Within HSE, a defect pair of a nitrogen-for-oxygen substitution and hydrogen in an interstitial position (N<sub>O</sub>–H<sub>i</sub>) in theta-aluminum(III) oxide (charge +1, spin 1/2, on the O site with 3 Al at a mean 1.79 Å, about C1 symmetry, nucleus: Al with 3 O at 1.72 to 1.85 Å and 1 N at 1.82 Å, 1.82 Å from the atom with the most spin) (remark: this charge is never the stable one; the isotropic part lacks core polarization) is found to have a principal ²⁷Al hyperfine coupling of smallest magnitude of -36.4 MHz, an intermediate-magnitude principal component of A(²⁷Al) of -37.4 MHz and an aluminum-27 A-tensor principal value with the largest magnitude of -39.7 MHz.
Within HSE, a defect pair of a boron-for-aluminum substitution and interstitial nitrogen (B<sub>Al</sub>–N<sub>i</sub>) in wurtzite aluminium nitride (charge +2, spin 1/2, about Cs symmetry, nucleus: Al with 4 N at 1.85 to 1.90 Å, 2.6 Å from the atom with the most spin) (remark: the isotropic part lacks core polarization) is found to have a principal ²⁷Al hyperfine coupling of smallest magnitude of -2.06 MHz, an intermediate-magnitude principal component of A(²⁷Al) of -3.89 MHz and an aluminum-27 A-tensor principal value with the largest magnitude of -3.91 MHz.